(110)-oriented GaAs with an otherwise clean surface and −3.0% in-plane biaxial strain, reaction H* + H* → H2(g) (recombinative desorption) at two bonded surface atoms (Ga-H and As-H), A = 1.27 nm² per surface cell by transition-state theory on rev-vdW-DF2//r²SCAN+rVV10 (remark: r2SCAN+rVV10 missed its lab check on barriers; a higher saddle may lie on the way) => log10 of the rate coefficient for crossing the barrier, in s⁻¹, at 400 °C 4.4, log10 of the rate coefficient for crossing the barrier, in s⁻¹, at 550 °C 6.0, log10 of the rate coefficient for crossing the barrier, in s⁻¹, at 700 °C 7.1
the reaction Ni(CH2CHCH2)(Cp)* → Ni(CH2CHCH)(Cp)* + H* on Al/Ni-terminated NiAl(110) precovered with 12.8 Al per nm², 0.94 nm² cell by rev-vdW-DF2 (remark: this method missed its lab check on clean surfaces' barriers; the surface itself rearranges; the clean surface was searched harder than the layer; it binds differently on the clean surface) => coverage-induced shift of the transition-state energy from its clean-surface value, both relative to the gas phase -1.37 eV